1. Sr2BiTe in Cmcm: r²SCAN+rVV10 real relative permittivity (n² − k²) at 633 nm 8.0, imaginary part of the dielectric function at 633 nm 6.8